DFT results

Formula, Case, Functional, Remark, Result
a 5-atom Zn cluster on monolayer MoTe2, lowest flat-lying form, r2SCAN+rVV10, -, "closest Zn···Zn contact within the cluster 2.53 Å; shortest interatomic distance to Te in the surface 3.07 Å; net atomic charge summed over the cluster, Bader method 0.26 e; Σm_Hirshfeld over the cluster atoms (spin only) 0.0 μ_B; energy to detach the cluster from the support with its shape held frozen (positive if bound) 1.84 eV"
a 6-atom Zn cluster on bare MgO(100), lowest flat-lying form, r2SCAN+rVV10, the flat form isn't level, "closest Zn···Zn contact within the cluster 2.48 Å; shortest interatomic distance to O in the surface 2.17 Å; net atomic charge summed over the cluster, Bader method -0.22 e; Σm_Hirshfeld over the cluster atoms (spin only) 0.0 μ_B; energy to detach the cluster from the support with its shape held frozen (positive if bound) 2.22 eV"